Computed values

| Compound | Symmetry | measured | Method | Result |
|---|---|---|---|---|
| ordered Hf0.25Ti0.75N | #221 | - | r2SCAN | mean linear thermal expansion (100 K) 3.7 ppm/K; mean linear thermal expansion (200 K) 6.7 ppm/K; mean linear thermal expansion (300 K) 8.2 ppm/K; mean linear thermal expansion (400 K) 9.0 ppm/K; mean linear thermal expansion (500 K) 9.4 ppm/K; mean linear thermal expansion (700 K) 9.9 ppm/K |
| ZnAlON | #26 | - | r2SCAN | mean linear thermal expansion (100 K) 1.4 ppm/K; mean linear thermal expansion (200 K) 3.5 ppm/K; mean linear thermal expansion (300 K) 5.0 ppm/K; mean linear thermal expansion (400 K) 5.9 ppm/K; mean linear thermal expansion (500 K) 6.4 ppm/K; mean linear thermal expansion (700 K) 7.0 ppm/K |
| LaCu2 | #191 | - | r2SCAN | mean linear thermal expansion (1000 K) 12.9 ppm/K |
| GeSe2 | Fdd2 | GeSe2 (amorphous): linear thermal expansion coefficient 15.7 10⁻⁶/K | r2SCAN+rVV10 | mean linear thermal expansion (100 K) 9.3 ppm/K; mean linear thermal expansion (200 K) 11.1 ppm/K; mean linear thermal expansion (300 K) 11.7 ppm/K; mean linear thermal expansion (400 K) 11.9 ppm/K; mean linear thermal expansion (500 K) 12.0 ppm/K; mean linear thermal expansion (700 K) 12.1 ppm/K |
| Mo3Zn2N | #213 | - | r2SCAN | mean linear thermal expansion (100 K) 5.3 ppm/K; mean linear thermal expansion (200 K) 7.8 ppm/K; mean linear thermal expansion (300 K) 8.8 ppm/K; mean linear thermal expansion (400 K) 9.2 ppm/K; mean linear thermal expansion (500 K) 9.5 ppm/K; mean linear thermal expansion (700 K) 9.7 ppm/K |
| tetragonal pentatungsten trisilicide | - | - | r2SCAN | mean linear thermal expansion (1000 K) 7.5 ppm/K; mean linear thermal expansion (1300 K) 7.6 ppm/K |
| L12 Cu3Al | #221 | - | r2SCAN | mean linear thermal expansion (1000 K) 15.7 ppm/K |
| t-zirconium dioxide | - | - | r2SCAN | mean linear thermal expansion (1000 K) 12.4 ppm/K |